DFT results

At the band alignment (HSE06, as a correction to r²SCAN) level, the (101) surface of Ca2ZnSi2O7 (space group P-421m) shows a conduction-band discontinuity ΔEC with respect to InP (HSE06 hybrid functional) of 2.69 eV, a HSE06 valence band offset (hole barrier) from InP of 1.87 eV and a HSE06 limiting barrier height from InP at the most stable surface of 1.87 eV.

At the band alignment (HSE06, as a correction to r²SCAN) level, the (001) surface of Hf3SnO8 (space group P2) (against: InP) shows a conduction-band discontinuity ΔEC with respect to InP (HSE06 hybrid functional) of 1.39 eV, a HSE06 valence band offset (hole barrier) from InP of 2.76 eV and a HSE06 min(CBO, VBO) vs. InP of 1.39 eV.